First-principles data

## Au3In3S3Te2Se [#8]
PET-OMAD-S (machine-learned potential) results
volume per atom: 27.7 Å³/atom

## Ba2IrPdIn4 [#38]
PBEsol results
average DOS within approximately ±0.2 eV of the Fermi level: 0.436 states/eV per atom

## BaLaNS [#29]
AM05 results
remark: doubtful: it includes the strain energy of another functional's geometry
E_f: -1.74 eV per atom

## ordered Sc0.6In0.4N [#71], -1.5% (100) biaxial strain
r2SCAN results
volume per atom: 11.6 Å³/atom

## Hf3TiBi2As2 [#164], ordered, space group P-3m1, 0% unlike pairs
vdW-DF3-opt1 results
average DOS within approximately ±0.4 eV of the Fermi level: 0.379 states/eV per atom

## 4H-germanium [#194], +3% strain along [0001], no Poisson relaxation
HSEsol results
calculated E_gap: 0.29 eV

## ZrCoZn5 [P4/mmm], -0.8% biaxial strain in the (001) plane
r2SCAN results
volume per atom: 15.5 Å³/atom

## ZrV6Mn2 [#12]
PBEsol results
calculated E_gap: 0.00 eV